{"compound": "CaHg2(10-10)", "space_group": "P6/mmm", "system": "top layer Hg, then Ca", "method": "DFT-r2SCAN", "outward relaxation of surface Hg atoms relative to the slab center [Å]": 0.16}
{"compound": "zincblende indium phosphide", "system": "V_In-P_In associate", "method": "DFT-r2SCAN", "remark": "P_In–v_In can rearrange into a lower defect; v_In can rearrange into a lower defect", "Eb (positive means attraction) for P_In²⁺ + V_In²⁻ → (P_In-V_In)⁰ [eV]": 1.46, "Eb (positive means attraction) for P_In²⁺ + V_In³⁻ → (P_In-V_In)¹⁻ [eV]": 1.83}
{"compound": "beta-RuP4", "space_group": "P-1", "system": "Si on P's site, site 2i at 0.21 0.7 0.88", "method": "r2SCAN with HSE06 band edges", "N_unpaired (q = 0)": 1, "N_unpaired (q = -1)": 0.00}
{"compound": "Li4Sr3Si2N6", "space_group": "C2/m", "system": "(110) surface, ending in half a plane of Sr over N, from the bulk band edges", "method": "DFT-r2SCAN", "ionization energy [eV]": 1.92}
{"compound": "Cu2ZrTe3", "space_group": "C2/m", "system": "neutral Cu vacancy, site 4i at 0.29 0 0.58, Cu-rich", "method": "r2SCAN+rVV10", "defect formation energy without geometry optimisation [eV]": 0.32, "ΔM_tot [μB]": 0.0}
{"compound": "Ca2Al2O5", "space_group": "Fmmm", "system": "Si on Al's site, site 8g at 0.32 0 0, in the growth that favours it most", "method": "r2SCAN with HSE06 band edges", "remark": "further charges may be stable", "formation energy in the +1 charge state with the Fermi level at the valence band maximum [eV]": -2.67, "formation energy in the -1 charge state with the Fermi level at the valence band maximum [eV]": 4.94}
{"compound": "chalcopyrite CuGaS2", "space_group": "I-42d", "system": "Co on Cu's site", "method": "r2SCAN with HSE06 band edges", "zero-phonon energy for electron capture at a centre of charge +1 [eV]": 1.10, "Franck-Condon shift dFC for capture of an electron by a center of charge +1 [eV]": 0.22, "avg. phonon energy (e⁻ capture at q = +1) [meV]": 25, "lower bound on the Huang–Rhys factor S for electron capture in charge state +1": 8.8, "classical energy barrier to non-radiative electron capture by the defect in charge state +1 [eV]": 0.89, "luminescence band maximum for radiative capture of an electron by the defect with charge +1 [eV]": 0.88}
{"compound": "PbSn3Te4(210)", "space_group": "Pm-3m", "system": "top layer Sn2Te2, then PbSnTe2 and, on the other side, top layer PbSnTe2, then Sn2Te2", "method": "r2SCAN+rVV10", "averaged surface energy E_surf [J/m2]": 0.39, "mean tensile surface stress averaged over in-plane directions [N/m]": -0.1}
{"compound": "wurtzite zinc oxide", "system": "N_O-N_O associate", "method": "DFT-r2SCAN", "energy of the lowest-lying structure found with net charge -2 and pair distance 4.56 Å, referenced to the closest pair [eV]": -0.14}
{"compound": "Cu2BeSnSe4(102)", "space_group": "I-4", "system": "top layer a half layer of Se, then Cu2BeSnSe, from the bulk band edges", "method": "DFT-r2SCAN", "ionization energy [eV]": 5.42}
{"compound": "Ca3AsCl3", "space_group": "Pm-3m", "system": "point defect H_i, in the growth that favours it most", "method": "r2SCAN+rVV10 with HSE06 band edges", "remark": "further charges may be stable", "formation energy (EF = Eg/2) [eV]": 1.83}
{"compound": "Ca3SbBO3", "space_group": "P63/mmc", "system": "point defect V_Ca, site 4f at 1/3 2/3 0.61, in the growth that favours it most", "method": "r2SCAN with HSE06 band edges", "remark": "further charges may be stable", "formation energy (EF = Eg/2) [eV]": 0.77}
{"compound": "Mg6Se5S(131)", "space_group": "C2/m", "system": "top layer Mg6Se5S, then Mg6Se5S", "method": "DFT-r2SCAN", "specific surface energy [J/m2]": 0.41}
{"compound": "TaRhGe", "space_group": "Pnma", "system": "(100) surface, ending in Ta over Rh", "method": "DFT-r2SCAN", "outward relaxation of surface Ta atoms relative to the slab center [Å]": -0.57}
{"compound": "TiGe2O6(100)", "space_group": "C2/c", "system": "top layer a half layer of O, then Ge, a half layer of O and O, from the bulk band edges", "method": "DFT-HSE06", "ionization energy [eV]": 9.22}
{"compound": "Ca5Al2Si3O14", "space_group": "C2/c", "system": "(010) surface, ending in 2 O (out of 8 O) over 6 O (out of 8 O) and Ca, from the bulk band edges", "method": "DFT-HSE06", "ionization energy [eV]": 6.81}
{"compound": "chalcopyrite copper gallium diselenide", "system": "point defect Si_Ga, in the growth that favours it most", "method": "r2SCAN with HSE06 band edges", "remark": "further charges may be stable", "formation energy (EF = Eg/2) [eV]": 0.56}
{"compound": "NiGeO3", "space_group": "R-3", "system": "(01-12) surface, ending in O over O and NiGe", "method": "r2SCAN+U", "outward relaxation of surface O atoms relative to the slab center [Å]": -0.02}
{"compound": "cubic silicon nitride", "system": "paired N-on-Si and Si-on-N antisites, charge: 0", "method": "DFT-r2SCAN", "remark": "ends as another defect, in which an exchanged atom lies far from the site that it was given", "energy cost of swapping two nearby atoms [eV]": 13.47}
{"compound": "Ca2MgAs2", "space_group": "Cmc21", "system": "point defect As_i", "method": "DFT-HSE06", "(2+/1+) level relative to the valence band maximum [eV]": 0.00, "(2+/1+) level's depth below the conduction band minimum [eV]": 1.89, "(1+/1-) level relative to the valence band maximum [eV]": 0.82, "(1+/1-) level's depth below the conduction band minimum [eV]": 1.08}
{"compound": "Cu2MgSiSe3S", "space_group": "Cm", "system": "N on Se's site, site 4b at 0.12 0.23 0.74", "method": "DFT-HSE06", "remark": "further charges may be stable", "acceptor ionization energy (0/1-) [eV]": 0.47, "(0/1-) level's depth below the conduction band minimum [eV]": 1.75}
{"compound": "CuPdRhS4(101)", "space_group": "Imma", "system": "top layer Rh, then Cu", "method": "DFT-r2SCAN", "workfunction [eV]": 4.27}
{"compound": "As2Se3 (arsenic triselenide)", "space_group": "C2/m", "system": "point defect Ge_As, site 4i at 0.3 0 0.86", "method": "DFT-HSE06", "remark": "further charges may be stable", "(1+/1-) level relative to the valence band maximum [eV]": 0.53, "(1+/1-) level's depth below the conduction band minimum [eV]": 0.47}
{"compound": "HgCd3Se4", "space_group": "P-43m", "system": "point defect Cd_i", "method": "r2SCAN+rVV10 with HSE06 band edges", "remark": "further charges may be stable", "(2+/1+) level relative to the valence band maximum [eV]": 1.04, "(2+/1+) level's depth below the conduction band minimum [eV]": 0.03, "(1+/0) level relative to the valence band maximum [eV]": 1.06, "donor ionization energy (1+/0) [eV]": 0.01}